DFT (r2SCAN) gives orthorhombic TiW$_{3}$ in Immm, no. 71 a magnetization M of 0.0 μB per atom.
DFT (r2SCAN) gives tetragonal Fe$_{2}$Pt in I4/mmm, no. 139 a magnetization M of 2.1 μB per atom.